First-principles data

crystal & system & functional & remark & transition-state energy relative to the separated reactants [eV] & E$_{TS}$ − E$_{IS}$, with the adsorbed state as initial state (IS) [eV] & ΔE$_{TS}$, inhibited minus uninhibited surface, each at its best site [eV] & reaction energy from the separated reactants to the adsorbed products [eV] \\
\hline
amorphous SiO$_2$ with 4.1×10¹⁴ OH/cm² & reaction O-H* + Ru(cymene)(chd) → O-Ru(chd)(cymene·H)* (Ru(cymene)(chd) = (1,3-cyclohexadiene)(p-cymene)ruthenium) at a full inhibitor layer of bis(dimethylamino)dimethylsilane (bound by SiMe2(NMe2)2 + H* → SiC4H12N* + C2H7N; 2.1 per nm²), less one molecule per cell,, 1.45 nm² cell & r2SCAN+rVV10 & not checked against measurements; one patch of a glass that a learned potential made; the reference layer relaxed to a lower form; the slab has a lower form & 1.06 & 2.01 & 0.78 & 0.22 \\